Computed values

Ge-substituted InSb (F-43m, 6.25% Ge occupancy on the Sb site, 9.0×10²⁰ cm⁻³) (periodic array of neutral dopants, at the undoped r2SCAN+rVV10 lattice, no spin-orbit coupling) was studied in r2SCAN meta-GGA (remark: not checked against measurements), where its Ω_cell × rms hole–dopant matrix element Mkk′ for k and k′ 0.68 Å⁻¹ apart at 0.27 eV from the band edge equals 56 eV Å³.
the gas-phase dissociative electron attachment e⁻ + CrO2(OH)(OtBu) → CrO2(OH) + OtBu⁻ was studied in PBE0-D3(BJ)//ωB97X-D3(BJ) (remark: not checked against measurements; the double hybrid and the other functionals disagree), where its 0 K thermochemical threshold energy equals 1.35 eV.
Within HSE06 hybrid DFT, titanium at the germanium position in Ge4 S3 Se1 (P-1) (an ordered alloy, on the 2i site with 3 S neighbours at a mean 2.44 Å) (remark: a charge may not be stable; this method missed its lab check) is found to have a lowest thermodynamically stable charge state of -2 e.
The recoil ejection of GeH2SiF3 from the surface of hydrogen-terminated Si0.5Ge0.5 (100)-(2×1) with singly capped dimer atoms, modified by adding 4.9 × 10¹⁴ cm⁻² of HF (kick along the outward normal to the group GeH2SiF3 as a whole, which has 1 Ge-Si bond to the surface and whose Ge lies 1.66 Å below the highest atom, 1.22 nm² cell at 0 K) was studied in HSE06 on r2SCAN geometries (remark: not checked against measurements), where its single-point removal energy of neutral GeH2SiF3 with no geometry optimization equals 2.74 eV.
Within r2SCAN meta-GGA, N on O's site next to N on O's site in alpha-quartz GeO2 (P3121) (charge +1, C1 symmetry, local vibrational mode: the highest of 5, mainly a stretch of N-N) is found to have a proportion of the vibrational mode's kinetic energy carried by one atom of the defect's nitrogen pair of 0.51, a modal KE fraction on the other defect N of 0.48 and an inclination to the c axis of the motion of one atom of the defect's nitrogen pair of 59 °.
Within rev-vdW-DF2, a lone Ti ad-atom directly on MgO(100), with no layer in between (remark: the same calculation in r2SCAN+rVV10 missed its lab check on barriers) is found to have a minimum activation energy for surface diffusion by hopping of 0.672 eV.
Within LAK on r2SCAN geometries, an O atom (neighbours Ga at 1.84 Å (which has 5 O), In at 2.09 Å (4 O), In at 2.17 Å (5 O); 2.44 Å from the defect) at an O vacancy holding two H (charge 0; as two H on metals; the missing O was bonded to 2 In and 1 Ga; nearest metals Ga at 1.9 Å, In at 2.0 Å, In at 2.1 Å, In at 3.4 Å and In at 3.8 Å) in amorphous In-Ga-O with In:Ga = 2:1 (remark: such values missed their lab check; a learned potential made the glass; the structure isn't a minimum in HSE06; includes a lasting rearrangement of the glass) is found to have a NQCC C_Q for ¹⁷O of 4.04 MHz and a quadrupolar asymmetry parameter ηQ of 0.28.
The reaction Zr* + 4 F* + 4 CH3OH(g) → Zr(OCH3)4(g) + 4 HF(g) at the added Zr atom (originally bonded to 6 F) on β-ZrF4(100) with one added ZrF4 unit (1.54 nm² cell) was studied in RPBE//r2SCAN+rVV10 (remark: r2SCAN+rVV10 missed its lab check on which materials etch), where its energy of the overall reaction per atom removed equals 1.92 eV.